compound & space group & system & functional & remark & result \\
\hline
m-HfO$_2$ & - & hydrogen interstitial defect paired with tin at the hafnium position, spin magnetic moments of 0 and 1 μB in charge states -1 and -2, respectively, metastable in charge state -1 & DFT-r2SCAN & one charge is never the lowest (negative U); the pair isn't bound at some charges & mass-weighted lattice relaxation ΔQ between the -1 and -2 charge states 2.20 amu^½ Å; max. atomic displacement, -1/-2 0.19 angstrom \\
Ca,W-codoped polar orthorhombic Hf$_{0.5}$Zr$_{0.5}$O$_2$ (Pca2₁) with 3.12% Ca and 3.12% W on the cation sites & - & zero pressure, one Hf$_{15}$Zr$_{15}$CaWO$_{64}$ SQS & r2SCAN+rVV10 & - & average Born effective charge of Ca 2.58 e; average Born effective charge of Hf 5.27 e; average Born effective charge of Zr 5.33 e; average Born effective charge of W 6.71 e; average Born effective charge of O -2.63 e \\
reaction [Hf(C$_2$O$_4$)(H$_2$O)$_6$]²⁺ ⇌ [Hf(C$_2$O$_4$)(OH)(H$_2$O)$_4$]⁺ + H$_2$O + H⁺ in aqueous solution & - & ligand, in any protonation state: oxalate & ωB97M-V/SMD//B3LYP-D4 with 12 explicit outer waters & this method missed its lab check; the method's mean absolute error on like measurements is 1.6 log units & negative base-10 logarithm of the acid dissociation constant at 25 °C -0.3; Δ$_r$G⦵(25 °C) -1.4 kJ/mol \\
β-Si3N4(10-10) with 4.5 NH2 and 4.5 NH per nm² & - & band of the antisymmetric N-H stretch of NH2 bonded to Si (2 modes per cell) at the reacting site after the step N-H* + HfCl4 → N-HfCl3* + HCl, 1.3 nm² cell & DFT-PBEsol & not checked against measurements; the product may have lower forms; rough, from few k-points & total in-plane IR intensity per cell (both components added) 76 km/mol \\
bare Ir(111) & - & surface Ir atom (bonded to 9 Ir, and to C of the adsorbate; 0.1 Å above the adsorbate-free surface's top heavy atom) beside reacted MgCp2 (split into C5H5Mg (on Ir) and C5H5 (on Ir)), coverage 0.98 per nm² & r2SCAN on r2SCAN+rVV10 geometries & other products may be lower & ground-state Bader charge of Ir 0.07 e; Bader charge on core-ionised Ir, counting the hole's positive charge -0.10 e \\
α-cristobalite SiO$_2$ cut along the (101) plane and hydroxylated to 4.9 Q³ Si–OH groups per nm² & - & etch step (*CH2)SiF(CH3)2 + HF(g) + H2O(g) → *CH3 + H2O(g) + SiF2(CH3)2(g) (HF breaking the last Si-C back bond, with H2O as the proton's relay), simulation cell of 1.63 nm² & r2SCAN+rVV10 & - & pre-reaction highest occupied energy level of the slab with respect to vacuum -7.63 eV; lowest unoccupied level of the slab relative to the vacuum level before reaction -1.11 eV; change in surface-normal dipole per cell at the TS vs. the pre-reaction surface (outward positive) -0.36 e Å \\
ordered GeSe$_{0.75}$S$_{0.25}$ & P$\bar{1}$ & phosphorus interstitial defect, ordered alloy, at the chemical-potential limit that minimizes the defect formation energy, μ_P = -0.09 eV referenced to the element & r2SCAN+rVV10 with HSE06 band edges & a lower state may be missing; not checked against measurements & E$_{form}$ (E$_F$ at midgap) 1.11 eV \\
single Pb adatom on clean AlN(10$\bar{1}$0) & - & - & DFT-PBEsol & the same calculation in r2SCAN+rVV10 missed its lab check on barriers; a lower route may have been missed; assumes that the spin changes freely along the path & hopping diffusion barrier along the second easiest direction 1.342 eV \\
NbCp adsorbed on Si-terminated NbSi2(10-12) precovered with 15.6 Si per nm² & - & in-plane cell area 1.53 nm² & rev-vdW-DF2 & the layer is metastable & minimum adsorbate–surface Nb–Si distance 2.64 angstrom; maximum Nb-C bond length within the adsorbate 2.46 angstrom; length of the longest C-C bond within the adsorbed species 1.43 angstrom \\
grain-boundary diffusion of B along the (10$\bar{1}$1)[1$\bar{2}$10] symmetric tilt boundary of hcp Ru & - & - & DFT-r2SCAN & this method missed its lab check & diffusion activation energy along [1$\bar{2}$10], including any defect formation 1.13 eV; diffusion activation energy along [10$\bar{1}$$\bar{2}$], including any defect formation 2.10 eV; activation energy difference relative to bulk diffusion, along the easiest direction -0.62 eV; activation energy in the easiest direction minus the bulk value, plus the segregation energy -1.14 eV \\
V$_2$AlC & P6$_3$/mmc & osmium at the vanadium position & optB86b-vdW on r2SCAN geometries & not checked against measurements & dissolution energy of Os with elemental bulk Os and V as reference states 1.39 eV \\
HfZrO4 & Pc & La on Hf's site next to interstitial H, polar orthorhombic phase, Hf and Zr in alternate (001) planes, charge -2, C1 symmetry & PBEsol at r2SCAN's lattice & - & H–Zr bond length at the defect 2.026 angstrom \\